Simulation summary

N_O defect near the interface between amorphous HfO$_2$ and the amorphous InGa$_3$Zn$_2$O$_8$ beneath it, 5.5 Å into the amorphous HfO2 from interface 1, at a site bonded to 4 Hf by HSE06 (remark: one site in one model; a metastable level; includes a wider rearrangement of the stack; this method missed its lab check; includes rebonding) -> vertical level above valence band of amorphous InGa3Zn2O8 (charge 0 to +1) 0.58 eV, relaxation energy after the vertical transition (charge 0 to +1) 1.92 eV, mass-weighted displacement ΔQ between the charge states (+1/0) 15.4 amu^½ Å
amorphous oxide of In and Ga in the atomic ratio 1:2, In atom (bonded to 6 O at 2.05 to 2.62 Å), defect-free, quenched sample 3 by LAK on r²SCAN geometries (remark: such values missed their lab check, which had only other elements; a learned potential made the glass) -> quadrupole coupling C_Q of ¹¹⁵In 397 MHz
gas-phase dissociative electron attachment e⁻ + InMe(NMe3) → In(NMe3)⁻ (as loosely held pieces) + CH3 by CCSD(T)//ωB97X-D3(BJ) (remark: not checked against measurements) -> thermochemical threshold energy at 0 K 2.27 eV
Zn-segregated Ru(0001)/wz-AlN(000$\bar{1}$) coincidence interface, N-terminated, one solute atom per 0.76 nm², matched at 4:3 surface cells, rotated by 30°, AlN strained by 0.5% and 0.5% by r2SCAN (remark: not checked against measurements; an idealized interface, with no sites tried inside the AlN) -> segregation energy from a substitutional site in bulk Ru (negative if bound) (most stable site) -0.82 eV
reaction Ti(N(CH3)2)4(g) + SiH3N(CH3)2(g) → TiSi(s) + HN(CH3)2(g) + 4 CH3NCH2(g) + 3 H2(g) by ωB97M(2) with measured sublimation enthalpies and rev-vdW-DF2's formation energy of the solid (remark: the same calculation in ωB97M-V missed its lab check) -> reaction enthalpy at 298 K 4.38 eV
IrF$_6$ adsorbed on the Ir(211) surface precovered with 11.0 × 10^14 F atoms/cm², 1.09 nm² cell by RPBE//rev-vdW-DF2 (remark: the same calculation in rev-vdW-DF2 missed its lab check on clean surfaces; the layer rearranges into a higher form than its reference, and a lower one may exist; an adsorbed state may be short-lived; it binds differently on the clean surface) -> change in adsorption energy from the clean surface (positive if weaker) 3.13 eV
Al(CH$_3$)$_2$ClI adsorbed on Al/Cu-terminated θ-CuAl$_2$(101) by rev-vdW-DF2 (remark: this method missed its lab check) -> formation energy (against Al(s), CH4(g), HCl(g), HI(g) and H2(g)) -2.35 eV
aluminum grain boundary diffusion in fcc copper at the Σ9 (221)[1$\bar{1}$0] symmetric tilt GB by PBEsol (remark: the same calculation in r2SCAN missed its lab check) -> activation energy including any defect formation (along [1-10]) 1.04 eV, activation energy including any defect formation (along [11-4]) 1.04 eV, activation energy in the easiest direction minus the bulk's -0.94 eV, activation energy in the easiest direction minus the bulk's, plus the segregation energy -1.00 eV
amorphous oxide of Ga and Zn in the atomic ratio 1:1, O atom (bonded to 2 Ga and 1 Zn at 1.83 to 2.05 Å), defect-free, quenched sample 3 by LAK on r²SCAN geometries (remark: such values missed their lab check; a learned potential made the glass) -> quadrupole coupling C_Q of ¹⁷O 4.65 MHz
reaction Sc(Me-amd)Cp2(g) + 1/2 Si2H6(g) → ScSi(s) + 5/2 CpH(g) + 3/2 HCN(g) + 11/4 H2(g) + 1/4 N2(g), Me-amd: N,N'-dimethylacetamidinate by r²SCAN+rVV10//rev-vdW-DF2 (remark: this method missed its lab check, putting depositions too far uphill) -> electronic reaction energy 6.47 eV, reaction free energy with each gas at 1 bar (200 °C) 2.32 eV, reaction free energy with each gas at 1 bar (300 °C) 1.59 eV, reaction free energy with each gas at 1 bar (400 °C) 0.86 eV
an extra Fe atom in organosilicate glass (SiCOH) with one methyl group to each Si, charge +2, Fermi level at mid-gap, mean over cells' lowest sites by HSE06 on r²SCAN geometries (remark: not checked against measurements; the glass is a bond-switching model) -> solution energy (against a free Fe atom) -0.27 eV
pristine (0001) facet of β-phase Si$_3$N$_4$, F atom (bonded to Si of the surface; one of 2 alike) of reacted CHF3 (split into CHF (on N) and 2 × F (on Si)), coverage 0.67 per nm² by r²SCAN on r²SCAN+rVV10 geometries (remark: the surface is metastable, as it has a lower form; other products may be lower) -> Bader charge of F (ground state) -0.85 e, Bader charge of F (with the core hole, counting its charge) -0.03 e, adsorbate's gain of Bader electrons with the core hole (which overstates the charge transfer) 0.21, range of the initial-state F 1s shifts over the like atoms (highest less lowest) 0.15 eV
restructured form of adsorbate-free C54-TiSi$_2$(001) after adsorbing 5.1 N per nm², 1.57 nm² cell by r²SCAN+rVV10 (remark: a rebuilt layer, which a real surface needn't reach) -> mean Bader charge before the modification (surface Si bonded to 1 N of the added atoms) -0.53 e, mean Bader charge after the modification (surface Si bonded to 1 N of the added atoms) 0.33 e, mean length of the intact back bonds to Si, Ti before the modification (surface Si bonded to 1 N of the added atoms) 2.607 Å, mean length of the intact back bonds to Si, Ti after the modification (surface Si bonded to 1 N of the added atoms) 2.624 Å
amorphous oxide of In and Zn in the atomic ratio 1:2, In atom (bonded to 4 O; to 5 O without the defect; 2.75 Å from the defect) at an O vacancy holding two H (charge 0; as two H on metals; the missing O was bonded to 2 In and 2 Zn; nearest metals Zn at 1.9 Å, In at 2.4 Å, Zn at 2.6 Å, In at 2.8 Å and Zn at 3.0 Å) by HSE06 on r²SCAN geometries (remark: such values missed their lab check, which had only other elements; a learned potential made the glass) -> quadrupole coupling C_Q of ¹¹⁵In -117 MHz
ZrC (Fm-3m), dissolved Mg, rich limits set by the pure elements or spontaneous vacancies, ignoring other compounds by PBEsol on r²SCAN geometries (remark: not checked against measurements) -> equilibrium activation energy of diffusion as an interstitial, from its most stable site (Zr-rich) 4.69 eV, equilibrium activation energy of diffusion as an interstitial, from its most stable site (C-rich) 5.66 eV
the reactant complex of the gas-phase ligand exchange RhF6 + Zn(C2H5)2 → Rh(C2H5)F5 + Zn(C2H5)F, quartet by ωB97X-D3(BJ) -> entropy at 298 K and 1 bar relative to the separated reactants -117.4 J/(mol K), F-Zn distance (shorter additional bond between the two reactants) 2.00 Å, F-Zn Mayer bond order (shorter additional bond between the two reactants) 0.37, F-Zn distance (longer additional bond between the two reactants) 2.01 Å, F-Zn Mayer bond order (longer additional bond between the two reactants) 0.37, total Hirshfeld charge on the first reactant's atoms -0.95 e
wurtzite gallium nitride, B-Sn pair ($\mathrm{B_{Ga}}$–$\mathrm{Sn_{Ga}}$), charge +1 by r2SCAN (remark: such values missed their lab check) -> initial-state N 1s binding-energy shift from the perfect crystal (one atom 1.0 Å from the defect's centre) 1.01 eV, initial-state N 1s binding-energy shift from the perfect crystal (one atom 2.3 Å from the defect's centre, the lower in value of 2 sorts there) 0.56 eV, initial-state N 1s binding-energy shift from the perfect crystal (one atom 2.3 Å from the defect's centre, the higher in value of 2 sorts there) 0.62 eV, initial-state N 1s binding-energy shift from the perfect crystal (mean over 2 atoms 2.6 Å from the defect's centre) 0.73 eV, initial-state N 1s binding-energy shift from the perfect crystal (one atom 3.0 Å from the defect's centre) 0.54 eV, initial-state N 1s binding-energy shift from the perfect crystal (one atom 3.5 Å from the defect's centre) 0.82 eV
NbAl3 (I4/mmm), dissolved Na, rich limits set by the pure elements or spontaneous vacancies, ignoring other compounds by optB86b-vdW on r²SCAN geometries (remark: the same calculation in r2SCAN missed its lab check; this route is in doubt) -> equilibrium activation energy of diffusion by Al vacancies, from its most stable site (Nb-rich) 2.88 eV, equilibrium activation energy of diffusion by Al vacancies, from its most stable site (Al-rich) 4.57 eV
amorphous oxide of In and Zn in the atomic ratio 1:1, In atom (bonded to 6 O; 3.68 Å from the defect) at an O vacancy holding two H (charge 0; as two H on metals; the missing O was bonded to 2 In and 2 Zn; nearest metals Zn at 2.0 Å, In at 2.1 Å, Zn at 2.5 Å, In at 2.7 Å and In at 3.4 Å) by r2SCAN (remark: such values missed their lab check, which had only other elements; a learned potential made the glass; the structure isn't a minimum in HSE06; the sign means little, as η is near 1) -> quadrupole coupling C_Q of ¹¹⁵In 37 MHz, field-gradient asymmetry η 0.98
HZO (Pc), La-vacancy pair ($\mathrm{La_{Zr}}$–$\mathrm{V_{O}}$), on the O site with 1 Hf + 2 Zr neighbours at a mean 2.11 Å, net spin 1 μB at charge +2 and 0 μB at charge +1 by DD-r²SCAN (remark: such values missed their lab check) -> effective phonon energy (charge +2, along the +2/+1 configuration coordinate) 29 meV, relaxation energy (charge +1, from the geometry of charge +2) 1.44 eV, Huang Rhys factor (charge +1, from the geometry of charge +2) 41, effective phonon energy (charge +1, along the +2/+1 configuration coordinate) 31 meV, emission width at 0 K (electron capture at charge +2) 0.59 eV
the aqueous cleavage of the Si-O bond of Si(OSiH3)2(O⁻)-OSiH3 (a cluster model of SiO2 in an alkali) by H3PO4, 3 further explicit waters, etchant at 1 mol/L, associative path by LC-ωPBE-D3(BJ)/SMD//B3LYP-D4 (remark: this method missed its lab check) -> Gibbs energy barrier at 25 °C (largest rise from the reactants or any minimum reached first) 55.7 kJ/mol, log10 of the Eyring rate per bond in s⁻¹ (25 °C, 1 mol/L of etchant) 3.0
the reaction Si3H8* → SiH3SiH2SiH2* + H* on Si-terminated NbSi2(10-12) precovered with 5.2 I per nm², 1.53 nm² cell by RPBE//rev-vdW-DF2 (remark: an adsorbed state may be short-lived; the surface itself rearranges; the layer rearranges into a higher form than its reference, and a lower one may exist; no saddle, as the path falls straight to the products; the reactant is unbound in this method, so this means little) -> energy of the proposed path's top above the adsorbed reactant 0.07 eV
Ni(CH2CHCH2)Cp adsorbed on Ni/Si-terminated NiSi(010) (axes b < a < c) by optB88-vdW//rev-vdW-DF2 (remark: the same calculation in rev-vdW-DF2 missed its lab check) -> formation energy (against Ni(CH2CHCH2)Cp(g)) -2.57 eV
acidic Si–C hydrolysis (cluster: Si(CH$_3$)(OH)$_2$-CH$_3$, model for: low-k SiCOH, etchant: aq. H$_3$O⁺), 3 further explicit waters, etchant at 1 mol/L, dissociative path by ωB97M-V/SMD//B3LYP-D4 (remark: this method missed its lab check; no saddle was found, so a constrained structure stands in for it; probably too high, as the hydronium must stay beside the bond) -> Gibbs energy of the second transition state relative to the separated reactants (Si-O forms, 25 °C) 114.9 kJ/mol